Calculated properties

adsorbed SiBr3I on the silicon-terminated (210) surface of HfSi (indexed with b < c < a) / RPBE//rev-vdW-DF2 (remark: the same calculation in rev-vdW-DF2 missed its lab check on binding energies; an adsorbate has partly split; a pose with a barely broken bond is lower; some starts fell apart, so it may be short-lived) / harmonic Gibbs free energy of adsorption at 10 Pa and 200 °C: 0.06 eV / harmonic Gibbs free energy of adsorption at 10 Pa and 300 °C: 0.30 eV / harmonic Gibbs free energy of adsorption at 10 Pa and 400 °C: 0.54 eV
PF3 adsorbed on the Al-terminated Ni2Al3(10-11) surface / r2SCAN+rVV10//rev-vdW-DF2 (remark: the same calculation in rev-vdW-DF2 missed its lab check on binding energies; an adsorbate has partly split; some starts fell apart, so it may be short-lived) / harmonic Gibbs free energy of adsorption at 10 Pa and 200 °C: -0.72 eV / harmonic Gibbs free energy of adsorption at 10 Pa and 300 °C: -0.48 eV / harmonic Gibbs free energy of adsorption at 10 Pa and 400 °C: -0.24 eV
Al(iPr-amd)(CH3)2 adsorbed on Al-terminated NiAl(100), iPr-amd: N,N'-diisopropylacetamidinate / rev-vdW-DF2 (remark: this method missed its lab check on binding energies; some starts fell apart, so it may be short-lived) / harmonic Gibbs free energy of adsorption at 10 Pa and 200 °C: -0.52 eV / harmonic Gibbs free energy of adsorption at 10 Pa and 300 °C: -0.16 eV / harmonic Gibbs free energy of adsorption at 10 Pa and 400 °C: 0.20 eV
AlH(CH3)Cl/RuAl(110) with mixed Al/Ru termination / r2SCAN+rVV10//rev-vdW-DF2 (remark: the same calculation in rev-vdW-DF2 missed its lab check on binding energies; the slab's lower magnetic state isn't used) / harmonic Gibbs free energy of adsorption at 10 Pa and 200 °C: -1.97 eV / harmonic Gibbs free energy of adsorption at 10 Pa and 300 °C: -1.71 eV / harmonic Gibbs free energy of adsorption at 10 Pa and 400 °C: -1.46 eV
TiCl4 adsorbed on Si/Ti-terminated Ti5Si3(0001) / RPBE//rev-vdW-DF2 (remark: the same calculation in rev-vdW-DF2 missed its lab check on binding energies; the program warned about an electronic state) / harmonic Gibbs free energy of adsorption at 10 Pa and 200 °C: -0.06 eV / harmonic Gibbs free energy of adsorption at 10 Pa and 300 °C: 0.20 eV / harmonic Gibbs free energy of adsorption at 10 Pa and 400 °C: 0.46 eV
Al(MeC(NMe)2)(CH3)2 adsorbed on Rh(111), Me-amd: N,N'-dimethylacetamidinate / rev-vdW-DF2 (remark: this method missed its lab check on binding energies; some starts fell apart, so it may be short-lived) / harmonic Gibbs free energy of adsorption at 10 Pa and 400 °C: -0.13 eV
BH2OC(CH3)(CHC(CH3)(O))(ads) on Ir(100) / optB88-vdW//rev-vdW-DF2 (remark: the same calculation in rev-vdW-DF2 missed its lab check on binding energies; a bond is so stretched that an adsorbate may be little more than its pieces; a lower, chelated state may have been missed; some starts fell apart, so it may be short-lived) / harmonic Gibbs free energy of adsorption at 10 Pa and 200 °C: -0.79 eV / harmonic Gibbs free energy of adsorption at 10 Pa and 300 °C: -0.48 eV / harmonic Gibbs free energy of adsorption at 10 Pa and 400 °C: -0.18 eV
Al(CH3)3 adsorbed on Al/Cu-terminated η2-CuAl(001) (axes b < c < a) / r2SCAN+rVV10//rev-vdW-DF2 (remark: the same calculation in rev-vdW-DF2 missed its lab check on binding energies) / harmonic Gibbs free energy of adsorption at 10 Pa and 200 °C: -0.10 eV / harmonic Gibbs free energy of adsorption at 10 Pa and 300 °C: 0.19 eV / harmonic Gibbs free energy of adsorption at 10 Pa and 400 °C: 0.47 eV
SiF2I2 on (010)-oriented NiSi with a mixed Ni/Si terminating layer (crystal axes chosen so that b < a < c) / rev-vdW-DF2 (remark: this method missed its lab check on binding energies) / harmonic Gibbs free energy of adsorption at 10 Pa and 200 °C: 0.66 eV / harmonic Gibbs free energy of adsorption at 10 Pa and 300 °C: 0.91 eV / harmonic Gibbs free energy of adsorption at 10 Pa and 400 °C: 1.17 eV
SiH2Br2 adsorbed on the Si-terminated Mo5Si3(110) surface / optB88-vdW//rev-vdW-DF2 (remark: the same calculation in rev-vdW-DF2 missed its lab check on binding energies) / harmonic Gibbs free energy of adsorption at 10 Pa and 200 °C: -0.13 eV / harmonic Gibbs free energy of adsorption at 10 Pa and 300 °C: 0.13 eV / harmonic Gibbs free energy of adsorption at 10 Pa and 400 °C: 0.39 eV
SiHF3/CoSi2(110) with mixed Co/Si termination / r2SCAN+rVV10//rev-vdW-DF2 (remark: the same calculation in rev-vdW-DF2 missed its lab check on binding energies) / harmonic Gibbs free energy of adsorption at 10 Pa and 200 °C: 0.81 eV / harmonic Gibbs free energy of adsorption at 10 Pa and 300 °C: 1.02 eV / harmonic Gibbs free energy of adsorption at 10 Pa and 400 °C: 1.23 eV